First-principles data

hexagonal La2O3 (space group P-3m1), P on La's site
functional: r2SCAN
Bader charge of the P atom in charge state +2: 3.87 e
Bader charge of the P atom in charge state 0: 2.30 e

non-crystalline InGaZnO4 formed by cooling at 270 kelvin per picosecond, O atom (bonded to 1 In and 2 Zn; to 2 In and 2 Zn without the defect; 2.52 Å from the defect) at an O vacancy holding one H (charge -1; as H on metal; the missing O was bonded to 1 In, 1 Ga and 2 Zn; nearest metals Ga at 1.9 Å, In at 2.2 Å, Zn at 2.2 Å, Zn at 2.7 Å and Zn at 3.6 Å)
functional: r2SCAN
remark: such values missed their lab check; a learned potential made the glass; it may ionize in a larger cell; metals trap two of the electrons, and in HSE06 such forms are almost never as stable as charge +1
NQCC C_Q for ¹⁷O: 3.90 MHz
EFG asymmetry parameter η: 0.51

clean Si(001)-2×1, reaction AsH2C(CH3)3(g) → AsHC(CH3)3* + H* (dissociative adsorption; AsHC(CH3)3 goes to the Si atom and H to the Ge atom) at neighbouring atoms of two dimers in one row (bare Si and bare Ge), 2.36 nm² cell
functional: rev-vdW-DF2//r2SCAN+rVV10
remark: r2SCAN+rVV10 missed its lab check on barriers; a state with two lone dangling bonds may have a lower, spin-polarized form
activation barrier relative to the adsorbed state: 0.44 eV
energy of the transition state above the separated reactants: -0.83 eV
energy barrier of the reverse step: 0.71 eV

AlN(10-10), with one NH2 on each top Al and one H on each top N, band of the scissor of CH2 bonded to C and N (mixed with the antisymmetric deformation of CH3 bonded to C; antisymmetric deformation of CH3 bonded to N; 3 modes per cell) at the reacting site after the step N-H* + Hf(NEtMe)4 → N-Hf(NEtMe)3* + HNEtMe, 0.9 nm² cell
functional: PBEsol
remark: the product may have lower forms
harmonic band position averaged over modes with intensities as weights: 1410 cm⁻¹

the gas-phase reaction Sb(OtBu)3 → Sb(OH)(OtBu)2 + Me2C=CH2
functional: r2SCAN-D4//PBE0-D3(BJ)
remark: not checked against measurements
ΔH_298K for the reaction: 60.8 kJ/mol

wz-Al0.75Sc0.25N with a cation-site La concentration of 8.33%, stress-free, one quasi-random Al32Sc12La4N48 cell, uniform polarization reversal through the layered hexagonal structure
functional: r2SCAN
remark: not checked against measurements
polarization switching barrier: 190.0 meV per formula unit
ΔE(reversed − initial), same dopant site occupancy: 22.0 meV per formula unit
spontaneous polarisation along c, taken as half the switched charge: 111.0 μC/cm2

Mg2Rh (space group I4/mmm)
functional: r2SCAN + Boltzmann transport with electron-phonon scattering
remark: this method missed its lab check
phonon-limited electrical resistivity along a at 295 K: 6.77 uOhm cm
ρph along the c axis at 295 K: 4.78 uOhm cm
electron-phonon resistivity ρe-ph at 295 K (inverse of the orientationally averaged conductivity): 5.94 uOhm cm
phonon-limited electron mean free path at 295 K, calculated as ρλ divided by the phonon-limited resistivity: 22.1 nm

IrF5* ⟶ IrF4* + F* at the Si-terminated (011) facet of IrSi (lattice constants b < a < c)
functional: rev-vdW-DF2
remark: this method puts whole depositions too far uphill
ΔEr (each adsorbed species calculated separately): -1.96 eV

wurtzite GaN (space group P63mc), substitutional Ni on the Ga site, net spin 3 μB at charge 0 and 2 μB at charge -1
functional: HSE06
charge-state transition level (0/−) referenced to the VBM: 1.66 eV
charge-state transition level (0/−) under the CBM: 1.55 eV

polar orthorhombic (Pca21) HfO2 with Mg on 3.12% of the cation sites and compensating vacancies on 1.56% of the O sites, (001) film at 0% biaxial strain, one quasi-random Hf31MgO63 cell, uniform polarization reversal with the polar and spacer layers swapping roles
functional: HSE06 on r2SCAN+rVV10 geometries
remark: not checked against measurements
polarization switching barrier: 44.3 meV per formula unit

ferroelectric Pca2_1 Hf0.5Zr0.5O2(001) film sandwiched between Ti-terminated TiC(111) electrodes under short-circuit conditions, 8 cation planes thick, ordered alloy, rock-salt TiC strained to fit the film, abrupt single-domain model, polarization counted from cubic fluorite, planes counted from the interface that the polarization points away from
functional: r2SCAN+rVV10
remark: not checked against measurements; the film became distorted at an interface
mean QTAIM charge of the cations in cation plane 7: 2.53 e
mean QTAIM charge of the cations in cation plane 8: 1.95 e

an adlayer of ScCp on Sc/Si-terminated ScSi(010) (axes c < a < b), 1.6 nm² cell
functional: r2SCAN+rVV10//rev-vdW-DF2
remark: not checked against measurements; may be too high, as it was run without spin
adlayer formation energy per adsorbate at 2.5/nm², with bulk Sc, gaseous CH4 and gaseous H2 as reference states: 4.45 eV
adlayer formation energy per adsorbate at 3.1/nm², with bulk Sc, gaseous CH4 and gaseous H2 as reference states: 4.43 eV
adlayer formation energy per adsorbate at 3.8/nm², with bulk Sc, gaseous CH4 and gaseous H2 as reference states: 4.47 eV

amorphous TiO2 surface bearing 4.1 OH groups per nm², reaction O-H* + Mo(NtBu)2(NMe2)2 → O-Mo(NtBu)2(NMe2)* + HNMe2 (Mo(NtBu)2(NMe2)2 = bis(tert-butylimido)bis(dimethylamido)molybdenum), 1.46 nm² cell, gas at 10 Pa
functional: transition-state theory on HSE06-D3(BJ)//r2SCAN+rVV10
remark: not checked against measurements; one patch of a glass that a learned potential made; with estimated vibrations
−kB d ln k_des/d(1/T) of the gaseous product at 250 °C: 1.60 eV
decadic logarithm of the rate constant for release of the gaseous product from the surface in s⁻¹ at 250 °C: 1.6

amorphous Ta2O5 surface bearing 4.7 OH groups per nm², reaction O-H* + Si(nPr)(OMe)3 → O-Si(nPr)(OMe)2* + MeOH (Si(nPr)(OMe)3 = trimethoxy(propyl)silane), 1.27 nm² cell, gas at 10 Pa
functional: transition-state theory on HSE06-D3(BJ)//r2SCAN+rVV10
remark: r2SCAN+rVV10 missed its lab check on sticking probabilities; one patch of a glass that a learned potential made; the saddle may be that of another motion; the slab has a lower form
activation energy for reaction out of the adsorbed state from the Arrhenius equation at 250 °C: 1.13 eV
log10 of the first-order rate constant for reaction of the adsorbed species, in s⁻¹, at 250 °C: 2.1
log10 of the reactive sticking coefficient at 250 °C: -4.2

4H-SiC (space group P63mc), vacancy on the C sublattice, on the quasi-cubic site of C, net spin 1 μB at charge -1 and 0 μB at charge -2
functional: HISS
remark: one charge is never the lowest (negative U); this level is far from its measurements; this method missed its lab check
charge-state transition level (−/2−) referenced to the VBM: 3.08 eV
charge-state transition level (−/2−) under the CBM: 0.60 eV

unsupported ZnO(100) film (NaCl structure, Fm-3m, 4 cation layers), bare
functional: r2SCAN+rVV10
remark: not checked against measurements; the k-mesh can miss a band edge
ionisation energy I (mean of top and bottom faces): 5.26 eV
mean electron affinity of the two faces: 3.91 eV
calculated bandgap energy (counting any surface states): 1.35 eV

gaseous FeCp⁻, quintet, anion of: (cyclopentadienyl)iron
functional: ωB97X-D3(BJ)
shortest center-to-ligand Fe-C distance: 2.332 Å
longest Fe–C distance from the central atom to a ligand: 2.472 Å

amorphous In-Ga-Zn-O (In:Ga:Zn = 1:1:2), In atom (bonded to 5 O at 2.05 to 2.26 Å), defect-free, quenched sample 2
functional: r2SCAN
remark: such values missed their lab check, which had only other elements; a learned potential made the glass
¹¹⁵In quadrupole coupling C_Q (eQV_zz/h): 121 MHz
EFG asymmetry parameter η: 0.09

the aqueous equilibrium [GeF(OH)4]⁻ + HF ⇌ [GeF2(OH)3]⁻ + H2O
functional: ωB97M-V/SMD//B3LYP-D4 with no outer waters
remark: not checked against measurements, and ωB97M-V/SMD's mean absolute error on binding constants is 8.1 log units
common logarithm of the reaction equilibrium constant at 25 °C: 9.7
standard reaction Gibbs energy at 25 °C: -55.6 kJ/mol

gaseous SiF2
functional: ωB97X-D3(BJ)
dipole moment μ: 1.09 D

hydroxylated monoclinic HfO2 (-111) facet with 2.3 terminal OH and 2.3 μ-OH groups per nm², C atom (bonded to 3 H and Si; one of 3 alike) of intact adsorbed SiMe3Cl, coverage 0.76 per nm²
functional: PBEsol ΔSCF on r2SCAN+rVV10 geometries
remark: its lab check passed, but had no case like this; at best metastable, as a reacted form is lower
C 1s XPS peak position on a binding-energy scale zeroed at the adsorbate-free surface's vacuum level and calibrated with one measured line: 289.51 eV

metal-to-metal interface of fcc Ir(001) with an interfacial O dose of 3.4 × 10¹⁴ at/cm², listed from the bottom up, close-packed rows parallel
functional: LAK + Landauer transport
remark: the same calculation in r2SCAN missed its lab check on sharp joins of pure metals; an idealized interface
resistance–area product (RA): 0.213 fΩ m²
average probability of electron reflection: 29.7 %
ballistic Landauer conductance per unit area: 1.394 ×10¹⁵ S/m²

chlorine substituting for oxygen in amorphous indium gallium zinc oxide (In:Ga:Zn = 3:2:1), at an O site originally bonded to Ga at 1.89 Å, Zn at 1.94 Å, In at 2.18 Å, In at 2.49 Å
functional: HSE06 (relaxed in HSE06)
remark: a learned potential made the glass; not checked against measurements; one site in one model
energy of reaction of ½Cl2 with the oxygen vacancy of charge 0 to give a filled site of charge +1 (Fermi level at the bottom of the conduction band, negative if energetically favourable): -1.85 eV
energy of reaction of ½Cl2 with the oxygen vacancy of charge +2 to give a filled site of charge +1 (Fermi level at the bottom of the conduction band, negative if energetically favourable): -2.00 eV

TiC (space group Fm-3m), Co on Ti's site, rich limits set by the pure elements or spontaneous vacancies, ignoring other compounds
functional: PBEsol on r2SCAN geometries
remark: not checked against measurements
solution energy of Co under Ti-rich conditions, relative to bulk Co: 2.99 eV
solution energy of Co under C-rich conditions, relative to bulk Co: 2.33 eV

O interstitial in an amorphous In-Ga mixed oxide (In:Ga = 3:1 by moles of metal), at a site where it rests at charge 0 as a peroxide ion, with O bonded to Ga at 2.07 Å, In at 2.25 Å, In at 2.61 Å, and O bonded to In at 2.05 Å, In at 2.19 Å, Fermi level at the conduction band minimum, against ½O2
functional: HSE06 (relaxed in HSE06)
remark: a learned potential made the glass; not checked against measurements, and a related check on crystals missed; one site in one model
charged-state formation energy (q = 0): 1.04 eV
charged-state formation energy (q = -1): 0.69 eV
charged-state formation energy (q = -2): 0.00 eV

(0001) surface of ruthenium with every fcc hollow occupied by one hydrogen atom, surface Ru atom (bonded to 2 H and 9 Ru, and to N of the adsorbate; level with the adsorbate-free surface's top heavy atom; one of 2 alike) beside intact adsorbed NO, coverage 0.99 per nm²
functional: r2SCAN+rVV10
remark: a bond of the surface opens
d(Ru–H): 1.86 Å
d_min(Ru–Ru): 2.63 Å
longest Ru–Ru bond length: 2.74 Å
surface–adsorbate Ru–N bond length: 2.04 Å

HN(CH3)2 adsorbed on Al/Sc-terminated Al3Sc(111)
functional: RPBE//rev-vdW-DF2
remark: the same calculation in rev-vdW-DF2 missed its lab check
adsorption energy E_ads (negative = bound): -0.49 eV
formation energy relative to CH4(g), NH3(g) and H2(g): 1.70 eV

Cu (space group Fm-3m), Y_Cu at the 60° 1/2⟨110⟩ dislocation, Burgers vector 1/2⟨110⟩, line along ⟨110⟩, glide plane (111), one defect per 7.6 Å of line
functional: r2SCAN on PBEsol geometries
remark: this method missed its lab check
defect–dislocation binding energy, positive for attraction: 0.87 eV

heavily indium-doped SiGe (F-43m, 1.5×10²¹ dopant atoms/cm³ on 6.25% of the germanium sites), ordered alloy, periodic array of neutral dopants, at the undoped r2SCAN lattice, no spin-orbit coupling
functional: r2SCAN
remark: the same calculation in HSE06 missed its lab check
calculated ΔEg on doping (host-like band edges): -0.147 eV

MoB-type WB
functional: r2SCAN
lattice constant a: 3.129 Å
c: 16.898 Å
measured: a = 3.115, c = 16.93 Å (α, MoB type)

SiI3 adsorbed on Si-terminated Mo3Si(110)
functional: rev-vdW-DF2
remark: this method missed its lab check
formation energy relative to HI(g), SiH4(g) and H2(g): -4.35 eV

Zr(NMe2)4 adsorbed on bare TiN(100), coverage 0.86 per nm², intact
functional: vdW-DF2
shortest Zr-N bond length between adsorbate and surface: 2.41 Å